[r2SCAN+D4] CH2I2 (Fmm2, no. 42): magnetization M = 0.0 Bohr magnetons per atom
[DFT-PBE] Na3H5O2(SO4)2 (P-1, no. 2): magnetization M = 0.0 Bohr magnetons per atom
[DFT (r2SCAN)] RuSb (Pnma, no. 62): magnetization M = 0.0 Bohr magnetons per atom
[r2SCAN+rVV10] RbPbSb (Imm2, no. 44): magnetization M = 0.0 Bohr magnetons per atom
[DFT-PBE] L12 Mn3Ir (Pm-3m, no. 221): magnetization M = 0.4 Bohr magnetons per atom
[r2SCAN+U] double perovskite Sr2CaUO6: magnetization M = 0.0 Bohr magnetons per atom
[r2SCAN+rVV10] PbMgSiTe4 (I-4, no. 82): magnetization M = 0.0 Bohr magnetons per atom
[DFT (r2SCAN)] CoOsO2Cl4 (C2/m, no. 12) (remark: the magnetic order is undecided): magnetization M = 0.4 Bohr magnetons per atom
[DFT (r2SCAN)] KYSe2 (P6_3/mmc, no. 194): magnetization M = 0.0 Bohr magnetons per atom
[DFT (r2SCAN)] Ta3Nb (Fm-3m, no. 225): magnetization M = 0.0 Bohr magnetons per atom
[DFT (r2SCAN)] YZrGe (P4/nmm, no. 129): magnetization M = 0.0 Bohr magnetons per atom
[DFT-PBE] Ba2CaCl6 (Fm-3m): magnetization M = 0.0 Bohr magnetons per atom